According to r²SCAN+rVV10, the ligand transfer F* + Sn(acac)2 → acac* + SnF(acac), which hands acac to a top Hf atom (originally bonded to 6 F) on amorphous HfOF₂ model (1.39 nm² slab cell) (remark: not checked against measurements; one site of one small amorphous model) has a ΔE of the deepest bound state found vs. the separated reactants of -3.01 eV and a reaction energy from the most strongly bound state found to the separated products of 2.16 eV. According to RPBE//r²SCAN+rVV10, the ligand transfer F* + Sn(acac)2 → acac* + SnF(acac), which hands acac to the added Zn atom (originally bonded to 5 F) on ZnF₂(110) with one added ZnF₂ unit (1.65 nm² slab cell) (remark: not checked against measurements) has a ΔE of the deepest bound state found vs. the separated reactants of -1.05 eV and a reaction energy from the most strongly bound state found to the separated products of 0.27 eV. At the HSE06-D3(BJ)//r²SCAN+rVV10 level, the ligand transfer F* + In(CH3)3 → CH3* + InF(CH3)2, which hands CH3 to a top Hf atom (originally bonded to 6 F) on (100) facet of HfF₄ (1.52 nm² slab cell) (remark: not checked against measurements) shows a ΔE of the deepest bound state found vs. the separated reactants of -1.56 eV and a reaction energy from the most strongly bound state found to the separated products of 2.53 eV. At the rev-vdW-DF2//r²SCAN+rVV10 level, the ligand transfer F* + SiCl2(CH3)2 → Cl* + SiFCl(CH3)2, which hands Cl to a top Ga atom (originally bonded to 5 F) on 5-coordinated surface site of GaF₃ (011̄2) (2.01 nm² slab cell) (remark: not checked against measurements) shows a ΔE of the deepest bound state found vs. the separated reactants of -1.77 eV.